the aqueous cleavage of the Si-N bond of Si(NH2)(OH)2-NHSiH3 (a cluster model of silicon nitride) by OH⁻, 3 further explicit waters, etchant at 1 mol/L, associative path by ωB97M-V/C-PCM//B3LYP-D4 (remark: this method missed its lab check; the change with temperature is unreliable; probably overstates the barrier, as another protonated group would leave first; ωB97M-V's Si-N barriers are far below those from measured etch rates) -> log₁₀(k_TST/s⁻¹) per bond (80 °C, [etchant] = 1 M) 3.6
aqueous Si–O bond cleavage by H2O, assisted by NH3, in the low-k organosilicate model cluster Si(OSiH3)2(CH3)-OSiH3, microsolvated by 3 extra waters, 1 mol/L etchant, associative route by LC-ωPBE-D3(BJ)/SMD//B3LYP-D4 (remark: this method missed its lab check; the change with temperature is unreliable) -> log₁₀(k_TST/s⁻¹) per bond (80 °C, [etchant] = 1 M) -0.3
hydrolysis of the Si–O bond of Si(OH)3-OH in aqueous solution, 3 additional explicit water molecules, pure water, associative mechanism by LC-ωPBE-D3(BJ)/SMD//B3LYP-D4 (remark: this method missed its lab check; the change with temperature is unreliable) -> per-bond log10 TST rate (rate in s⁻¹) in water alone at T = 80 °C -2.3, per-bond log10 TST rate (rate in s⁻¹) in water alone at T = 160 °C -1.3
oxidation of the Ge–H bond in GeF3-H by peracetic acid in aqueous solution, 3 extra explicit H2O, [etchant] = 1 M, multistep oxidation pathway by ωB97M-V/C-PCM//B3LYP-D4 (remark: this method missed its lab check; the change with temperature is unreliable; probably too high, as this functional overestimates saddles with a long O-O bond; ωB97M-V's barriers for Ge and SiGe are far above those from measured etch rates) -> log₁₀(k_TST/s⁻¹) per bond (80 °C, [etchant] = 1 M) -5.1
NH3-facilitated water attack on cluster-modeled SiO2 (Si(OH)3-OSiH3) with Si-O bond rupture in an aqueous medium, microsolvated by 3 extra waters, 1 mol/L etchant, associative route by PBE0-D3(BJ)/SMD//B3LYP-D4 (remark: this method missed its lab check; the change with temperature is unreliable) -> log₁₀(k_TST/s⁻¹) per bond (80 °C, [etchant] = 1 M) 2.4
Si-C bond-breaking step in wet etching of low-k OSG (modeled by the SiF3-CH3 cluster) by HF plus H3O⁺ in water, 3 more waters included explicitly, 1 mol dm⁻³ etchant with its components already associated, proceeds associatively by ωB97M-V/C-PCM//B3LYP-D4 (remark: this method missed its lab check; the change with temperature is unreliable) -> log10 of the per-bond transition state theory rate in s⁻¹ at 80 °C with 1 M preformed etchant complex -13.1
the aqueous cleavage of the Ge-Ge bond of GeH3-GeH3 (a cluster model of germanium) by F⁻, 3 further explicit waters, etchant at 1 mol/L, direct path with no adduct by r2SCAN-D4/SMD//B3LYP-D4 (remark: this method missed its lab check; the change with temperature is unreliable; ωB97M-V's barriers for Ge and SiGe are far above those from measured etch rates) -> log₁₀(k_TST/s⁻¹) per bond (80 °C, [etchant] = 1 M) -9.2
hydrolytic Si–N scission by liquid H2O in a Si(NHSiH3)F2-NHSiH3 cluster representing silicon nitride, 3 additional explicit water molecules, pure water, associative mechanism by r2SCAN-D4/SMD//B3LYP-D4 (remark: this method missed its lab check; the change with temperature is unreliable; ωB97M-V's Si-N barriers are far below those from measured etch rates) -> per-bond log10 TST rate (rate in s⁻¹) in water alone at T = 80 °C 7.0, per-bond log10 TST rate (rate in s⁻¹) in water alone at T = 160 °C 6.6
the aqueous cleavage of the Si-N bond of Si(OH)3-NHSiH3 (a cluster model of silicon nitride) by water, 3 further explicit waters, in pure water, associative path by LC-ωPBE-D3(BJ)/SMD//B3LYP-D4 (remark: this method missed its lab check; the change with temperature is unreliable; ωB97M-V's Si-N barriers are far below those from measured etch rates) -> per-bond log10 TST rate (rate in s⁻¹) in water alone at T = 80 °C -1.6, per-bond log10 TST rate (rate in s⁻¹) in water alone at T = 160 °C -0.7
wet-chemical oxidation of silicon by an aqueous HF/H2O2 mixture as modeled at the Si-Si bond of the Si(SiH3)F2-SiH3 cluster, nonconcerted oxidation, 3 additional explicit H₂O, 1 M preformed etchant complex by PBE0-D3(BJ)/SMD//B3LYP-D4 (remark: this method missed its lab check; the change with temperature is unreliable) -> log10 of the per-bond transition state theory rate in s⁻¹ at 80 °C with 1 M preformed etchant complex 3.1
aqueous cleavage of the Ge-Si bond of GeH-Si at a corner of a ten-atom cage cut from silicon and capped with H, as on a (111) face, with Si elsewhere (a cluster model of SiGe) by F⁻, 3 additional explicit water molecules, 1 M etchant, direct pathway without adduct formation by ωB97M-V/C-PCM//B3LYP-D4 (remark: this method missed its lab check; the change with temperature is unreliable; ωB97M-V's barriers for Ge and SiGe are far above those from measured etch rates) -> log₁₀(k_TST/s⁻¹) per bond (80 °C, [etchant] = 1 M) -13.4
aqueous cleavage of the Si-N bond of SiCl(OH)2-NHSiH3 (a cluster model of nitride with leftover Cl) by HF, microsolvated by 3 extra waters, 1 mol/L etchant, associative route by ωB97M-V/C-PCM//B3LYP-D4 (remark: this method missed its lab check; the change with temperature is unreliable; ωB97M-V's Si-N barriers are far below those from measured etch rates) -> log₁₀(k_TST/s⁻¹) per bond (80 °C, [etchant] = 1 M) 3.8
neutral hydrolysis of the Si(OH)F-Si backbond in water on an edge of the H-capped Si10 cage model of Si(100), 3 additional explicit water molecules, pure water, direct pathway without an adduct by r2SCAN-D4/SMD//B3LYP-D4 (remark: this method missed its lab check; the change with temperature is unreliable) -> per-bond log10 TST rate (rate in s⁻¹) in water alone at T = 80 °C 1.3, per-bond log10 TST rate (rate in s⁻¹) in water alone at T = 160 °C 1.8
Si-Br cleavage reaction between the HF2⁻ anion and halogen-etched silicon in aqueous media (cluster model: SiH2(SiH3)-Br), microsolvated by 3 extra waters, 1 mol/L etchant, associative route by r2SCAN-D4/SMD//B3LYP-D4 (remark: this method missed its lab check; the change with temperature is unreliable; rough, as its top isn't a saddle) -> log₁₀(k_TST/s⁻¹) per bond (80 °C, [etchant] = 1 M) 7.1
rupture of the Si–N linkage of the Si(OH)2-NH moiety in a ring-shaped silicon nitride model cluster, Si(OH)2NH(SiH2NH)3, by the OH⁻ ion in water, microsolvated by 3 extra waters, 1 mol/L etchant, associative route by LC-ωPBE-D3(BJ)/SMD//B3LYP-D4 (remark: this method missed its lab check; the change with temperature is unreliable; ωB97M-V's Si-N barriers are far below those from measured etch rates) -> log₁₀(k_TST/s⁻¹) per bond (80 °C, [etchant] = 1 M) 2.0
aqueous-phase Si–N bond rupture by HF at a corner SiH-NH linkage (silicon nitride modelled as a Si4(NH)6 cage with H on its other corners), microsolvated by 3 extra waters, 1 mol/L etchant, associative route by LC-ωPBE-D3(BJ)/SMD//B3LYP-D4 (remark: this method missed its lab check; the change with temperature is unreliable; ωB97M-V's Si-N barriers are far below those from measured etch rates) -> log₁₀(k_TST/s⁻¹) per bond (80 °C, [etchant] = 1 M) 8.9
reaction Si(OH)3-SiH3 + H2F3⁻ (Si-Si cleavage, aqueous, Si cluster model), microsolvated by 3 extra waters, 1 mol/L etchant, associative route by DLPNO-CCSD(T)/CBS//B3LYP-D4 plus ωB97M-V/SMD solvation (remark: this method missed its lab check; the change with temperature is unreliable) -> log₁₀(k_TST/s⁻¹) per bond (80 °C, [etchant] = 1 M) 2.8
Si–Si bond oxidation in SiH2(OH)-SiH3 (Si cluster model) by aqueous HO2⁻, 3 extra explicit H2O, [etchant] = 1 M, multistep oxidation pathway by PBE0-D3(BJ)/SMD//B3LYP-D4 (remark: this method missed its lab check; the change with temperature is unreliable) -> log₁₀(k_TST/s⁻¹) per bond (80 °C, [etchant] = 1 M) 7.7
Si–H bond-breaking reaction of Si(OSiH3)2(SiH3)–H, a cluster model for native SiO_x on Si, with HF2⁻(aq), microsolvated by 3 extra waters, 1 mol/L etchant, associative route by LC-ωPBE-D3(BJ)/SMD//B3LYP-D4 (remark: this method missed its lab check; the change with temperature is unreliable; a lower path may exist) -> log₁₀(k_TST/s⁻¹) per bond (80 °C, [etchant] = 1 M) -3.3
HF-induced splitting of Si(CH2SiH3)(OH)2-NHSiH3 (SiCN model cluster) at its Si–N bond with H3O⁺ as co-reactant under aqueous conditions, 3 more waters included explicitly, 1 mol dm⁻³ etchant with its components already associated, proceeds associatively by PBE0-D3(BJ)/SMD//B3LYP-D4 (remark: this method missed its lab check; the change with temperature is unreliable; ωB97M-V's Si-N barriers are far below those from measured etch rates) -> log10 of the per-bond transition state theory rate in s⁻¹ at 80 °C with 1 M preformed etchant complex 7.2
the aqueous cleavage of the Si-Si bond of Si(SiH3)F2-SiH3 (a cluster model of silicon) by HF, no further explicit waters, etchant at 1 mol/L, direct path with no adduct by LC-ωPBE-D3(BJ)/SMD//B3LYP-D4 (remark: this method missed its lab check; the change with temperature is unreliable) -> log₁₀(k_TST/s⁻¹) per bond (80 °C, [etchant] = 1 M) -12.9
aqueous cleavage of the Si-O bond of Si(OH)3-OAl(OH)3⁻ (a cluster model of a silicate of Al) by water, 3 additional explicit water molecules, pure water, associative mechanism by LC-ωPBE-D3(BJ)/SMD//B3LYP-D4 (remark: this method missed its lab check; the change with temperature is unreliable; the metal has fewer neighbors than in many solids, so may react far more easily than its film; the metal may hold too few waters; forms with a further bridge, which can be much lower, were left out) -> per-bond log10 TST rate (rate in s⁻¹) in water alone at T = 80 °C -4.7, per-bond log10 TST rate (rate in s⁻¹) in water alone at T = 160 °C -3.4
aqueous reaction of HF with Si(NHSiH3)2F–NHSiH3 (a molecular model of silicon nitride) to cleave the Si–N linkage, microsolvated by 3 extra waters, 1 mol/L etchant, associative route by DLPNO-CCSD(T)/CBS//B3LYP-D4 plus ωB97M-V/SMD solvation (remark: this method missed its lab check; the change with temperature is unreliable; ωB97M-V's Si-N barriers are far below those from measured etch rates) -> log₁₀(k_TST/s⁻¹) per bond (80 °C, [etchant] = 1 M) 2.9
Si–Si bond cleavage by water in the Si cluster model SiH(SiH3)2-SiH3 in the aqueous phase, 3 additional explicit water molecules, pure water, direct pathway without an adduct by PBE0-D3(BJ)/SMD//B3LYP-D4 (remark: this method missed its lab check; the change with temperature is unreliable) -> per-bond log10 TST rate (rate in s⁻¹) in water alone at T = 80 °C -8.6, per-bond log10 TST rate (rate in s⁻¹) in water alone at T = 160 °C -5.9
Sn–O bond cleavage in Sn(OH)3-OSn(OH)3 (SnO2 cluster model) by HF2⁻ and NH4⁺ in aqueous solution, with 3 extra waters treated explicitly, 1 mol L⁻¹ preassembled etchant, metal first coordinates the incoming group by r2SCAN-D4/SMD//B3LYP-D4 (remark: this method missed its lab check; the change with temperature is unreliable; the metal has fewer neighbors than in many solids, so may react far more easily than its film; the metal may hold too few waters; ωB97M-V's barriers on metals are below measured ones; forms with a further bridge, which can be much lower, were left out) -> log10 of the per-bond transition state theory rate in s⁻¹ at 80 °C with 1 M preformed etchant complex 5.4
the aqueous cleavage of the Si-N bond of Si(NH2)3-NHSiF3 (a cluster model of silicon nitride) by water, 3 further explicit waters, in pure water, associative path by ωB97M-V/C-PCM//B3LYP-D4 (remark: this method missed its lab check; the change with temperature is unreliable; probably overstates the barrier, as another protonated group would leave first; ωB97M-V's Si-N barriers are far below those from measured etch rates) -> per-bond log10 TST rate (rate in s⁻¹) in water alone at T = 80 °C -1.5, per-bond log10 TST rate (rate in s⁻¹) in water alone at T = 160 °C -0.4
Si–Si bond cleavage by water in the Si cluster model SiHF2-SiH3 in the aqueous phase, 3 additional explicit water molecules, pure water, associative mechanism by r2SCAN-D4/SMD//B3LYP-D4 (remark: this method missed its lab check; the change with temperature is unreliable) -> per-bond log10 TST rate (rate in s⁻¹) in water alone at T = 80 °C 0.7, per-bond log10 TST rate (rate in s⁻¹) in water alone at T = 160 °C 1.5
the aqueous cleavage of the Si-C bond of SiF3-CH(SiH3)2 (a cluster model of SiC or SiCO) by F⁻, 3 further explicit waters, etchant at 1 mol/L, associative path by LC-ωPBE-D3(BJ)/SMD//B3LYP-D4 (remark: this method missed its lab check; the change with temperature is unreliable) -> log₁₀(k_TST/s⁻¹) per bond (80 °C, [etchant] = 1 M) -5.5
aqueous cleavage of the Si-O bond of SiF3-OAs(OH)2 (a cluster model of arsenic-doped oxide) by acid hydrolysis with H3O⁺, microsolvated by 3 extra waters, 1 mol/L etchant, associative route by r2SCAN-D4/SMD//B3LYP-D4 (remark: this method missed its lab check; the change with temperature is unreliable; probably too high, as the hydronium must stay beside the bond) -> log₁₀(k_TST/s⁻¹) per bond (80 °C, [etchant] = 1 M) 4.0, log₁₀(k_TST/s⁻¹) per bond (160 °C, [etchant] = 1 M) 3.6
wet-etch step in which aqueous OH⁻ cleaves the Ge-H bond of the Ge cluster model GeH(GeH3)2-H, microsolvated by 2 extra waters, 1 mol/L etchant, associative route by ωB97M-V/C-PCM//B3LYP-D4 (remark: this method missed its lab check; the change with temperature is unreliable; rough, as its top isn't a saddle; ωB97M-V's barriers for Ge and SiGe are far above those from measured etch rates) -> log₁₀(k_TST/s⁻¹) per bond (80 °C, [etchant] = 1 M) -4.9
the aqueous cleavage of the Si-O bond of Si(OSiH3)(OH)F-OSiH3 (a cluster model of SiO2) by HF with H3O⁺, 3 further explicit waters, etchant at 1 mol/L, its parts already together, associative path by DLPNO-CCSD(T)/CBS//B3LYP-D4 plus ωB97M-V/SMD solvation (remark: this method missed its lab check; the change with temperature is unreliable) -> log10 of the per-bond transition state theory rate in s⁻¹ at 80 °C with 1 M preformed etchant complex 2.0
Si-O scission by HF with H3PO4 (aqueous, SiO2 modeled as the cluster Si(OH)F2-OSiH3), 3 more waters included explicitly, 1 mol dm⁻³ etchant with its components already associated, proceeds associatively by ωB97M-V/C-PCM//B3LYP-D4 (remark: this method missed its lab check; the change with temperature is unreliable) -> log10 of the per-bond transition state theory rate in s⁻¹ at 80 °C with 1 M preformed etchant complex 2.1, log10 of the per-bond transition state theory rate in s⁻¹ at 160 °C with 1 M preformed etchant complex 2.2